We ran BEEF-vdW on PdFe3CuNi2 [P1, No. 1] (remark: doubtful: it includes the strain energy of another functional's geometry) and found that its formation energy referenced to the P-1 phases of PdCu4Ni2 and PdFe4Ni2 is 2.823 meV atom⁻¹.

We ran r²SCAN+D3(BJ) on Br substituting for Se (site 3 of 3) in Ga4Se3S [Pmc21] (1 in 12) and found that its ΔE_sub is 1.19 eV.

When Sr2Pd6Cu3Ag [P-6m2, No. 187] is calculated with MACE-MPA-0 (machine-learned potential), the Hill shear modulus is 41.00 GPa, the Young's modulus (Voigt–Reuss–Hill average) is 106.3 GPa, the maximum zone-centre phonon frequency ω_max of the modelled cell is 238.6 cm^-1, the formation energy referenced to the P6/mmm phases of SrPd3Cu2 and SrPd3Ag2 is 10.27 meV atom⁻¹, the VRH Poisson's ratio is 0.296 and the polycrystalline longitudinal sound velocity is 4.146 km s⁻¹.

When the (100) SrRhPdP2 surface [I-4m2, No. 119] (8.3 Å film) is calculated with GGA-PBEsol, the surface energy is 0.98 J/m^2.

When Sr4IrPd [C2/c, No. 15] is calculated with GGA-PBEsol, the minimum optical phonon frequency ω_min at the Γ point (imaginary modes negative) is 15.79 cm^-1.

We ran HSE on zinc replacing gallium in GaAl5As2Sb4 [P3m1, No. 156] (1 in 4) (remark: doubtful: a missing or small moment may come from starting with too little spin, or none) and found that its net spin magnetic moment per cell is 0.000 Bohr magnetons and its largest atomic spin magnetic moment is 0.000 Bohr magnetons.

We ran GGA-PBEsol on K3NaAu2Bi2 [Pm, No. 6] (remark: doubtful) and found that its low-frequency dielectric constant is 18.9.

We ran SCAN+rVV10 on a neutral nitrogen vacancy (site 3 of 3) in Ti2W3N5 [P-6m2, No. 187] (40-atom cell) and found that its density of states N(E) averaged over approximately EF ± 0.4 eV is 0.326 states/eV per atom.